Calculated properties

Task: estimate the rev-vdW-DF2 result for Ru(CH3C(CH2)CH3)Cl(CO)3 adsorbed on Al/Ru-terminated RuAl(110) (remark: this method missed its lab check; a ligand is bound by another atom than usual).
Answer: formation energy (against Ru(s), CH4(g), H2O(g), HCl(g) and H2(g)) 4.05 eV

Q: What does rev-vdW-DF2 give for NH2NH on N(CH3)2/Mo(321) at a precoverage of 3.6 N(CH3)2/nm² (A = 1.11 nm²) (remark: this method missed its lab check on clean surfaces)?
A: The formation energy (against NH3(g) and H2(g)) is 0.10 eV and the change in adsorption energy from the clean surface (positive if weaker) is 0.45 eV.

Task: estimate the HISS result for interstitial O in a non-crystalline In-Ga-Zn mixed oxide (In:Ga:Zn = 1:1:2 by moles of metal) (where the defect of charge 0 is a peroxide species, first O coordinated to Ga at 1.93 Å and Zn at 2.04 Å, second to Ga at 1.89 Å and Zn at 1.97 Å, EF at the bottom of the conduction band, with respect to 1/2 O2) (remark: a learned potential made the glass; not checked against measurements, and a related check on crystals missed; one site in one model; includes a lasting rearrangement of the glass).
Answer: formation energy (charge 0) 1.00 eV

Q: What does HSE06 give for interstitial O near the interface of HfO2 on Ge(001) (1.1 Å into the Ge from interface 1, the upper (001) face of Ge against HfO2, bonded to 2 Ge at charge +2, bonded to 1 Ge + 1 Hf at charge -2, Fermi level at the VBM of Ge, against O2 molecules) (remark: one site in one model; includes a wider rearrangement of the stack; its rebonding leaves an atom further out short of a bond; not converged with the cell's size; its depth differs with its charge; not checked against measurements)?
A: The formation energy (charge -1) is -0.88 eV and the formation energy (charge -2) is -0.45 eV.

Task: estimate the HISS result for V_O defect in the interface region of a-La2O3 on a-HfO2 (2.3 Å into the amorphous La2O3 from interface 1, site bonded to 4 La, EF at the VBM of amorphous La2O3, vs. O2 molecules) (remark: one site in one model; not converged with the cell's size; not checked against measurements).
Answer: formation energy (charge -2) 15.86 eV

Q: What does r2SCAN+rVV10//rev-vdW-DF2 give for CH2 on CH3/Ir(211) at a precoverage of 8.2 CH3/nm² (A = 1.09 nm²) (remark: the same calculation in rev-vdW-DF2 missed its lab check on clean surfaces; the layer rearranges into a higher form than its reference, and a lower one may exist)?
A: The formation energy (against CH4(g) and H2(g)) is 1.25 eV and the change in adsorption energy from the clean surface (positive if weaker) is 1.21 eV.

Q: What does HISS give for an oxygen vacancy near the a-Al2O3/β-Ga2O3(-201) interface (5.0 Å into the amorphous Al2O3 from interface 1, at a site bonded to 3 Al, Fermi level at the VBM of β-Ga2O3, against O2 molecules) (remark: one site in one model; not checked against measurements)?
A: The formation energy (charge +1) is 1.86 eV and the formation energy (charge 0) is 6.67 eV.

Q: What does optB88-vdW//rev-vdW-DF2 give for Ta(CH3)2(NH)(ads) on nitrogen-terminated ε-TaN(10-11) (remark: the same calculation in rev-vdW-DF2 missed its lab check)?
A: The formation energy (against Ta(s), CH4(g), NH3(g) and H2(g)) is -1.90 eV.

Task: estimate the optB88-vdW//rev-vdW-DF2 result for AlClF adsorbed on Al-terminated NiAl(100) (remark: the same calculation in rev-vdW-DF2 missed its lab check).
Answer: formation energy (against Al(s), HCl(g), HF(g) and H2(g)) -4.25 eV

Task: estimate the r2SCAN result for interstitial H near the interface of SiO2 on relaxed Si0.75Ge0.25(001) (5.8 Å into the amorphous SiO2 from interface 2, bonded to 1 O at charge +1, bonded to 1 Si at charge -1, Fermi level at the VBM of Si0.75Ge0.25, against H2 molecules) (remark: one site in one model; its depth differs with its charge; not checked against measurements).
Answer: formation energy (charge +1) 1.53 eV and formation energy (charge -1) 1.91 eV

Task: estimate the r2SCAN+rVV10//rev-vdW-DF2 result for adsorbed CH3CCHC(CH2)O on θ-CuAl2(101) with mixed Al/Cu termination (remark: the same calculation in rev-vdW-DF2 missed its lab check).
Answer: formation energy (against CH4(g), H2O(g) and H2(g)) 5.05 eV

Task: estimate the r2SCAN+rVV10//rev-vdW-DF2 result for the SiH2N(CH3)2 adsorbate on the Co/Si-terminated CoSi2(110) facet (remark: the same calculation in rev-vdW-DF2 missed its lab check).
Answer: formation energy (against CH4(g), NH3(g), SiH4(g) and H2(g)) 0.22 eV